Computed values

trigonal V2PtS2Se4 [No. 156] was studied in LDA, where its magnetic moment per atom equals 0.22 μ_B/atom.

orthorhombic Sn2Pb3Si3 [No. 35] (+1% isotropic strain within the (001) plane) was studied in PET-MAD-S 1.6 (machine-learned potential), where its volume equals 31.3 Å³ per atom.

Within vdW-DF3-opt2, monoclinic In2B2AsBi3 [No. 5] is found to have a DOS within ~0.2 eV of E_F of 0.051 states/eV per atom.

Within PET-OMat-S (machine-learned potential), CrRu3 [Pm-3m] is found to have an ω_max(Γ) of the simulation cell of 223.8 cm-1.

Within PET-MAD-S 1.6 (machine-learned potential), TiO [P-62m] (-2.4% biaxial strain in the (10-10) plane) is found to have a lowest zone-center optical phonon frequency (negative if imaginary) of 273.5 cm-1.

Within r2SCAN+rVV10, CsAgMgTe2 [I-4m2] (+1.5% uniaxial strain along [100]) is found to have a calculated VBM–CBM gap of 2.16 eV.

monoclinic BaTiV2O8 [No. 12] was studied in MS0 (remark: doubtful: it includes the strain energy of another functional's geometry), where its formation energy from the elements equals -2.93 eV per atom.

Within HSEsol, Ba2AuCu [R3m] is found to have a C13 of 8.27 GPa, a C33 of 22.98 GPa, a C44 of 4.56 GPa, a Poisson's ratio from the Hill-averaged bulk and shear moduli of 0.311, an isotropic aggregate V_P of 2.268 km s⁻¹ and a polycrystalline transverse sound velocity of 1.188 km s⁻¹.

cubic Hf3Pb [No. 221] was studied in r²SCAN, where its DOS within ~0.2 eV of E_F equals 0.829 states/eV per atom and its average electron speed at the Fermi level equals 3.343 10⁵ m/s.

trigonal Be3Hg2ZnSe6 [No. 156] was studied in HSE06, where its calculated smallest valence-to-conduction band gap at the same k-point equals 0.900 eV and its harmonic mean of the directional hole effective masses equals 0.385 mₑ.

orthorhombic SnHg3Se2Te2 [No. 42] was studied in HSE06, where its formation energy from the elements equals -0.16 eV per atom.

Within HISS, monoclinic ordered In0.5Ga0.25Al0.25Se [No. 5] (+1.5% isotropic strain within the (001) plane) is found to have a calculated VBM–CBM gap of 2.14 eV.